Calculated properties

| crystal | system | method | remark | ⁷¹Ga NMR quadrupolar coupling parameter C_Q [MHz] | quadrupolar asymmetry |
|---|---|---|---|---|---|
| InGaZnO4 in the amorphous phase | Ga atom (bonded to 4 O; 3.97 Å from the defect) at an O vacancy (charge +2; the missing O was bonded to 3 In and 1 Ga; nearest metals Ga at 2.1 Å, In at 2.3 Å, In at 2.4 Å, In at 2.5 Å and Zn at 3.1 Å) | r2SCAN | such values missed their lab check; a learned potential made the glass; includes a lasting rearrangement of the glass | 13.9 | 0.42 |